Calculated properties

At the GGA-PBEsol level, Ag substituting for Fe (site 1 of 3) in MnFe6Co7 in P2/m (16.7% Ag) shows a lattice parameter a of 2.466 Å, a unit-cell parameter b of 3.931 Å, a cell length c of 16.45 Å, an average distance from the dopant site to its 8 nearest neighbors of 2.595 Å and a relative variation of the volume per atom of 4.170 %. According to r²SCAN, the (100) surface of BaPt$_4$Si$_4$ (barium platinum silicide) in I4/m (12.7 Å film) has a WF of 4.20 eV. According to r²SCAN, Cs$_2$RbI$_3$ (cesium rubidium iodide) in Immm has a calculated lowest direct bandgap of 4.424 eV. According to PET-OMat-S (machine-learned potential), CaEuFe$_4$Si$_4$ (calcium europium iron silicide) in Cmmm has a bulk modulus B$_0$ of 93 GPa.